Simulation summary

Formula	Symmetry	System	Theory	Surface energy γ [J m-2]
monoclinic Ag2HgGeS3Te	Cm	(010)-oriented surface, 4.0 Å film	DFT-HSE06	0.31